First-principles data

We ran DFT (PBEsol) on ScZrVMn (Pmmm) (+2.25% shear strain between [100] and [010]) (remark: not the ground state) and found that its net magnetic moment is 1.0 μB/atom.
We ran DFT (PBEsol) on C₄NbTi₃ (Pmmm) (biaxially strained by -2.4% in the (001) plane) and found that its longest distance from Ti to its first shell of neighbours is 2.176 Å and its strain normal to the (001) plane is 1.409 %.
When CoNiPAs (Pmm2) is calculated with DFT (PBEsol), the formation energy is -0.4 eV/atom.
We ran DFT (PBE) on AlN₆Sc₂Y₃ (P3m1) (biaxially strained by -2% in the (0001) plane) and found that its strain normal to the (0001) plane is 0.908 %.
We ran DFT (PBEsol) on HgMgO₂ (P3m1) and found that its elastic constant C44 is 9.18 GPa, its Poisson's ratio (Hill average) is 0.422 and its longitudinal speed of sound in a polycrystal is 4.036 km/s.
We ran r2SCAN+rVV10 on GeSnTe₄ (P3̄m1) and found that its formation energy is 0.0 eV/atom.
When a two-dimensional crystal of O₄TiV (ε_biax = -0.8% in plane) is calculated with LDA+U, the net magnetic moment is 0.2 μB/atom.
When CuSi₄Ti₂Zn (P4̄m2) (biaxially strained by +3.6% in the (110) plane, cell otherwise fixed) is calculated with DFT (PBEsol), the density of states within about 0.2 eV of the Fermi level is 0.207 states/eV per atom, the energy relative to the unstrained cell is 33.74 meV/atom and the mean in-plane stress, positive in tension is 10.21 GPa.
When C₂NbSi (P6₃mc) is calculated with DFT (PBE), the formation energy is 0.1 eV/atom.
When Al₂Ga₂O₈Si (C2/m) is calculated with DFT-LDA, the hole mass (harmonic mean over directions) is 3.175 m_e.
When LaLuAl2O6 (I-42m) (at 12 GPa) is calculated with WC, the theoretical smallest direct gap is 3.804 eV.
We ran DFT (PBE) on CuPt-ordered AlAs₂Ga (R3m) ([11̄00] axis strained uniaxially by +3%) (remark: without LO-TO splitting) and found that its highest zone-center phonon frequency is 347 cm-1.